We ran PBE0-D3(BJ)/SMD//B3LYP-D4 on the aqueous cleavage of the Si-O bond of Si(OPO(OH)2)(OSiH3)2-OSiH3 (a cluster model of SiO2) by F⁻ (associative pathway, 3 additional explicit waters, etchant concentration 1 mol/L) (remark: this method missed its lab check) and found that its ΔG of the reactant complex vs. separated reactants (25 °C) is -26.5 kJ/mol, its activation free energy ΔG‡ from the isolated reactants to TS1 at 25 °C (H transfer with formation of the Si-F bond) is 3.1 kJ/mol, its free energy ΔG of the reaction intermediate referenced to infinitely separated reactants (adduct, 25 °C) is -20.5 kJ/mol, its Gibbs energy of the Si–O cleavage/H-transfer transition state TS2 at 25 °C relative to the reactants at infinite separation is -4.7 kJ/mol and its free energy of the product complex with respect to the isolated reactants at 25 °C is -19.3 kJ/mol.
When an Al atom (bonded to 3 O at 1.80 to 1.88 Å and 1 C at 1.99 Å; 3.1 Å from the defect's centre; 0.9 Å into the amorphous Al2O3 from the interface at the C face (000-1) of 4H-SiC) at a C dangling bond (backed by three Si) (charge 0; spin moment 1 μB; 1.1 Å into the 4H-SiC from the interface at the C face (000-1) of 4H-SiC) in a stack of Al2O3/4H-SiC(0001) interface is calculated with PBEsol ΔSCF on HSE06 geometries (remark: atoms' shifts narrowly missed their lab check; one small model of the interface; the mean of any spin-split line; the frozen core made Al's shifts 12% off in test molecules), the Al 2p core-level shift relative to the same atom in the defect-free structure is -0.09 eV.
We ran ωB97M-V//ωB97X-D3(BJ) on the gas-phase dissociation TeMe(CF3) → TeMe + CF3 (remark: not checked against measurements) and found that its bond dissociation energy (BDE) at 0 K is 2.27 eV.
When an unsupported 6-cation-layer ZrO2 (101) slab cleaved from the tetragonal P42/nmc phase (indexed on a 3.6 × 3.6 × 5.2 Å cell, bare, doped with 1 Ge for Zr per 45 Å² cell, dopants in the second cation layer) is calculated with r2SCAN on r2SCAN+rVV10 geometries (remark: not checked against measurements), the Ge solution energy with rutile GeO2 as reactant and monoclinic ZrO2 as product is 0.171 eV per Ge and the doping-induced change in the vacuum level difference (dopant-side surface minus opposite surface) is -0.22 eV.
When CCCC* on Al-terminated Al3Ta(110) is calculated with rev-vdW-DF2 (remark: this method missed its lab check), the formation energy referenced to gas-phase CH4 and H2 is 7.48 eV.
When the gas-phase reaction Ti(NMe2)(OH)3 → Ti(OH)3 + NMe2 is calculated with a collision-limit estimate on r2SCAN-D4//PBE0-D3(BJ) (remark: not checked against measurements), the maximum possible log10 k∞ at 200 °C, k∞ in s⁻¹ is -13.8, the maximum possible log10 k∞ at 300 °C, k∞ in s⁻¹ is -8.1 and the maximum possible log10 k∞ at 400 °C, k∞ in s⁻¹ is -4.1.
We ran B3LYP-D4/C-PCM on the first transition state in the aqueous cleavage of the Si-O bond of Si(OH)3-OZr(OH)3 (a cluster model of a silicate of Zr) by H3PO4 (3 further explicit waters, etchant at 1 mol/L, associative path; at this point: Si-O forms) and found that its length of the Si–O bond to the leaving group is 1.680 Å, its imaginary frequency magnitude is 133 cm^-1, its bond-forming Si–O distance is 2.186 Å and its angle between the incoming and leaving groups at the reaction center is 84 °.
We ran PBEsol on t-HfO2:Co (P42/nmc) with 6.25% Co on the cation sublattice and 3.12% charge-compensating V_O on the O sublattice (relaxed lattice parameters and positions (zero stress), one Hf30Co2O62 SQS, no configurational averaging) (remark: the same calculation in r2SCAN+rVV10 missed its lab check; the tetragonal cell is distorted, and is tetragonal only on average) and found that its relative energy (polar Pca2_1 phase = 0) is 15.0 meV per formula unit.